DFT results

monoclinic AsLiSe₂ [C2/m, monoclinic]; DFT (PBE) (remark: doubtful: it includes the strain energy of another functional's geometry); formation energy -0.54 eV per atom
monoclinic S₃Se₂TeW₃ [Cm, monoclinic], 2D slab, thickness 1 layer; r2SCAN+D3(BJ); formation energy -0.59 eV per atom
hexagonal InS [P6₃/mmc, hexagonal]; PET-OMAD-S (machine-learned potential) (remark: doubtful: it includes the strain energy of another functional's geometry); formation energy -0.53 eV per atom [experiment: InS (Pnnm): formation enthalpy = -138.1 kJ/mol (298.15 K)]
rhombohedral Fe₂O₃ [R-3c, rhombohedral]; r2SCAN+rVV10 (remark: doubtful: it includes the strain energy of another functional's geometry); formation energy -1.33 eV per atom [experiment: Fe2O3 (hematite, R-3c): formation enthalpy = -824.4 kJ/mol (298 K)]
cubic ordered Mg₂Si₀.₂₅Ge₀.₇₅ [Pm-3m, cubic]; DFT (PBE); formation energy -0.25 eV per atom
In3Ga2P3As2 [Cm]; DFT (PBE); formation energy -0.28 eV per atom
InGaSe2 [P63mc], sheet, 1 layer; PBE+D3 (remark: doubtful: it includes the strain energy of another functional's geometry); formation energy -0.48 eV per atom
O1-NiO2 [P-3m1], sheet, 1 layer; rev-vdW-DF2; formation energy -0.82 eV per atom
orthorhombic Cd₂Ni₃SiTi₃ [Amm2, orthorhombic]; DFT (PBEsol); formation energy -0.36 eV per atom
orthorhombic MoN₄TaW₂ [Amm2, orthorhombic]; WC (remark: doubtful: it includes the strain energy of another functional's geometry); formation energy -0.63 eV per atom
orthorhombic ordered Ba₀.₅Ca₀.₅Si₂ [C222₁, orthorhombic]; PET-MAD-S 1.6 (machine-learned potential); formation energy -0.40 eV per atom
C16 FeZr₂; DFT (PBEsol); formation energy -0.18 eV per atom
orthorhombic O₆Sn₂Ti [C222, orthorhombic]; r2SCAN meta-GGA (remark: doubtful: it includes the strain energy of another functional's geometry); formation energy -2.02 eV per atom
orthorhombic ordered WS₁.₅Te₀.₅ [Pmn2₁, orthorhombic]; r2SCAN+rVV10 (remark: doubtful: it includes the strain energy of another functional's geometry); formation energy -0.71 eV per atom
AlB2-type ScB2 [P6/mmm]; DFT-LDA (remark: doubtful: it includes the strain energy of another functional's geometry); formation energy -0.92 eV per atom [experiment: formation enthalpy = -307 kJ/mol, or -1.061 eV/atom (AlB2 type, solution calorimetry)]
δ-NW [P-6m2, hexagonal]; DFT (PBE); formation energy -0.08 eV per atom [experiment: formation enthalpy = -0.127 eV/atom (δ, WC-type, 298 K)]